r2SCAN meta-GGA gives BaAuInSn2 in Imm2 a states at Fermi level with spin-orbit coupling of 0.31 per eV per atom. r2SCAN meta-GGA predicts that CuAsOSe in P21 has a volume of 18.6 Å³ per atom. r2SCAN meta-GGA gives NbIrZn in P-62m a volume of 15.2 Å³ per atom. r2SCAN meta-GGA gives NaGdAs2O7 in C2 an effective density of valence states at 300 K of 2e+20 per cm³, a distance to the next valence band of its spin of 0.04 eV and a distance to the valence top of the other spin of 0.10 eV.